Computed values

Cu₁₃Pt₂ (P-1, No. 2), (100) surface, 10.6 Å film; DFT (r2SCAN); mean nearest-neighbour distance 2.481 Å; slab thickness d between the centres of the outermost atoms 10.01 Å; smallest interatomic separation 2.429 Å
ZnAl (P4/nmm), (100) surface, 7.0 Å film; DFT-PBEsol; vacuum work function 3.98 eV
Sn₂Ga₃Co₅ (P2₁/m, No. 11); hybrid DFT (HSE06); D(E) averaged from about 0.4 eV below to about 0.4 eV above E_F 0.497 states/eV per atom
TaHfSe (P4/nmm, No. 129), two-dimensional crystal, 2 layers; DFT (LDA); D(E) averaged from about 0.2 eV below to about 0.2 eV above E_F 0.616 states/eV per atom
Tl₂Se₃ (C2/c, No. 15), (010) surface, 9.4 Å film; hybrid DFT (HSE06); calculated minimum vertical band gap 1.534 eV
Mn5Fe3Co4Sn2Si2 (I-42m); PBEsol+DMFT; largest screened d-shell local moment in the paramagnetic phase 3.094 μ_B; largest equal-time local magnetic moment of any d shell 3.343 μ_B
AgSr₄ (I4/m, No. 87); DFT (r2SCAN); V/N 45.0 Å^3/atom
ZrTiCu2Si4 (P4mm), neutral Si interstitial, 32-atom cell, from the pure elements; r2SCAN+rVV10+SOC (remark: doubtful: it includes the strain energy of another functional's geometry); formation enthalpy 0.92 eV